Computed values

Crystal	System	Functional	Remark	Segregation energy from its most stable form, off the lattice sites beside an empty Co site, in bulk CoSi2 (negative if bound) (most stable site) [eV]
Ti_Co substitutional defect at the Σ11 (113) symmetric [1-10]-tilt grain boundary in fluorite CoSi2	A = 0.94 nm² per solute	DFT-r2SCAN	not checked against measurements; the solute relaxes over 1 Å off that site	-1.21